Simulation summary

Task: estimate the r2SCAN molecular dynamics result for the recoil ejection of HCl from the surface of (101) surface of α-cristobalite SiO₂ bearing 4.9 single silanols per nm², with 4.9 HCl per nm² added (kick along the outward normal to the group HCl as a whole, which has no covalent bonds to the surface and whose H lies 0.34 Å below the highest atom, 1.63 nm² cell at 0 K) (remark: not checked against measurements).
Answer: outward translational energy of desorbed HCl (estimated, 0.6858 eV recoil) 0.05 eV and outward translational energy of desorbed HCl (estimated, 1.143 eV recoil) 0.59 eV